Within Boltzmann equation in PET-MAD, on a structure that the potential relaxed and DFT didn't, RbK2LiGe2Si2 in Pnma, No. 62 (temperature: 300) is found to have a relative coherence contribution to the lattice thermal conductivity at 300 K (BTE, machine-learned potential) of 24.99 %, a 4-phonon scattering normalised by total scattering for heat-transporting modes at 300 K (phonon Boltzmann equation, MLFF) of 12.8 %, a phonon mean free path at 50% cumulative lattice thermal conductivity at 300 K (BTE, machine-learning potential) of 9.0 nm, a κ_ph(300 K) along a from Boltzmann transport with a machine-learned force field of 0.61 W/mK, a b-axis lattice thermal conductivity at 300 K (machine-learned interatomic potential, phonon BTE) of 0.69 W/mK and a c-axis lattice thermal conductivity at 300 K from the Boltzmann transport equation with a machine-learned potential of 0.41 W/mK.